Simulation summary

bare Mo(110) versus amorphous SiO2 with 4.1 OH per nm², initial uptake of bis(ethylbenzene)molybdenum after the inhibitor pyridine (100 Pa; a layer with a one-molecule gap in each cell wherever it stays), precursor at 10 Pa | transition-state theory on r2SCAN+rVV10 (no better than guessing on published processes) (remark: this method missed its lab check on sticking probabilities; first steps on ideal surfaces, not a film's selectivity; one patch of a glass that a learned potential made; the limits are for a further step that takes 1 s or no time; the slab has a lower form; this approach missed its lab check on selectivity; uptake on Mo(110) is rough; uptake on SiO2 is rough) | lower bound on log10 of the ratio of uptake rates, Mo(110) to SiO$_2$, at 150 °C -11.2 | lower bound on log10 of the ratio of uptake rates, Mo(110) to SiO$_2$, at 250 °C -9.1 | lower bound on log10 of the ratio of uptake rates, Mo(110) to SiO$_2$, at 350 °C -7.7 | upper end of the range of log10(rate on Mo(110) / rate on SiO$_2$) for uptake at 150 °C -9.7 | upper end of the range of log10(rate on Mo(110) / rate on SiO$_2$) for uptake at 250 °C -5.3 | upper end of the range of log10(rate on Mo(110) / rate on SiO$_2$) for uptake at 350 °C -2.2